Computed values

crystal, symmetry, theory, remark, frequency of the lowest Γ-point optical mode (negative values denote imaginary frequencies) [cm^-1]
C2H2N6O4, No. 14, SevenNet-0+D3(BJ) (machine-learned potential), doubtful: it relaxed to a cell whose proportions differ from the given one's by over 8%, 36.96
ZrRh6Al intermetallic, No. 123, SevenNet-0 (machine-learned potential), -, 71.13
AlTaNb2W4 intermetallic, No. 12, PET-OMat-S (machine-learned potential), -, 106.9
rutile MgF2, P42/mnm, CHGNet 0.3.0 (machine-learned potential), -, 87.69
LuGeNO2, No. 74, SevenNet-l3i5+D3(BJ) (machine-learned potential), -, -100.2
manganese hafnium antimonide (MnHfSb2), No. 164, PET-OMat-S (machine-learned potential), -, 128.5
HfZrTi2Mn2Ru2, No. 115, PBEsol, -, 106.3
Sc2Rh4GaAl intermetallic, No. 123, MACE-MPA-0 (machine-learned potential), -, 125.5
gold cobalt iridium telluride (Au4Co3IrTe8), No. 166, PBEsol, -, -38.36
Y2TiIr3 intermetallic, No. 123, PET-MAD-S 1.6 (machine-learned potential), -, 58.86
ordered Ta0.5Nb0.5Co2, No. 164, PET-OMat-S (machine-learned potential), -, 45.00
Sc4CoCu3 intermetallic, No. 123, r2SCAN, -, 79.74
Hf4ZrS6Se4, P3m1, PET-OMat-S+D3(BJ) (machine-learned potential), -, 15.43
lead niobium hafnium oxide (Pb3Nb2HfO9), No. 164, MACE-MPA-0 (machine-learned potential), -, -53.82
Mn3Cr3Ge2, R32, HSE06, -, 141.2
copper vanadium aluminum telluride (CuV4AlTe8), No. 111, PET-OMat-S (machine-learned potential), -, 24.51